According to HSE06, double perovskite La2MgGeO6 has a magnetic moment of 0.0 μB/atom.
According to vdW-DF3-opt2, In4NbMoS4 (P-6m2) has a magnetic moment of 0.0 μB/atom.
According to r2SCAN, NaTlO (P3m1) has a magnetic moment of 0.0 μB/atom.
At the r2SCAN+rVV10 level, BaCuSi (P6_3/mmc) shows a magnetic moment of 0.0 μB/atom.
At the PBEsol level, Na2SrHgSb2 (P3m1) shows a magnetic moment of 0.0 μB/atom.
According to r2SCAN+D4, Hg2(OH)Cl (P2_1/m) has a magnetic moment of 0.0 μB/atom.
At the r2SCAN+rVV10 level, Li2Ba3AgAs3 (P-6m2) shows a magnetic moment of 0.0 μB/atom.
At the r2SCAN level, Be2Nb2O5 (R3m) shows a magnetic moment of 0.0 μB/atom.
At the r2SCAN+rVV10 level, ThSnPo (I4/mmm) shows a magnetic moment of 0.0 μB/atom.
According to rev-vdW-DF2, BaHSCl (C2/m) has a magnetic moment of 0.0 μB/atom.
According to rev-vdW-DF2, Sr2PtN (Cmcm) (remark: the magnetic order is undecided) has a magnetic moment of 0.0 μB/atom.
At the r2SCAN level, YNb4TcRu4 (P4/m) shows a magnetic moment of 0.0 μB/atom.
At the vdW-DF-cx level, Pb2SnCl6 (P-62m) shows a magnetic moment of 0.0 μB/atom.
At the r2SCAN+rVV10 level, Na2CrAs (Cmcm) shows a magnetic moment of 0.0 μB/atom.
At the r2SCAN level, ZrSn2O6 (Pnnm) shows a magnetic moment of 0.0 μB/atom.
At the r2SCAN level, SrNi9P5 (P6_3/mmc) shows a magnetic moment of 0.0 μB/atom.